| crystal | space group | system | functional | volume [Å³ per atom] |
|---|---|---|---|---|
| Ru₃CuAl₄ | P4/mmm | - | r2SCAN | 13.2 |
| KCa₂TaO₅ | Immm | - | MACE-MPA-0 (machine-learned potential) | 14.8 |
| W₂RuNi | Pmm2 | - | AM05 | 13.7 |
| Al₄Se₄BrClI₂ | P1 | - | HSE06+D3(BJ) | 28.3 |
| Pd₂AuSn₂ | P3̄m1 | - | WC | 19.7 |
| SrMgSe₄ | I222 | - | r2SCAN | 26.1 |
| Y₃ScS₆ | Cm | - | r²SCAN+D3(BJ) | 24.2 |
| ZnCd₂S₃ | Cmc2₁ | - | PET-MAD-S 1.6 (machine-learned potential) | 23.2 |
| Ti₂Ru | P4/mmm | - | r2SCAN | 15.3 |
| GeSi3 | P2/m | -0.5% biaxial strain in the (010) plane | Tersoff (force field) | 20.5 |
| MgLa2HfO6 | R3 | - | MACE-MPA-0 (machine-learned potential) | 13.4 |
| Ca₂CdWO₆ | R3 | - | PET-OMat-S (machine-learned potential) | 13.7 |